With MVS, we obtain for AlCdCu₄ (space group C2/m) an electronic DOS in a window of about ±0.2 eV centered on the Fermi energy of 0.245 states/eV per atom. With HSE06+D3(BJ), we obtain for SbAs5S3Se6 (space group Cm) (-1.5% uniaxial strain along [100]) a theoretical band gap of 0.86 eV.